Formula, Space group, Theory, Real part of the dielectric constant at a wavelength of 633 nm, ε2 at 633 nm
Y2Pt3AuSi4, "P-4m2, #115", r2SCAN, -2.1, 11
Y2CuAu4Ga3, P-4m2, r2SCAN, -10, 10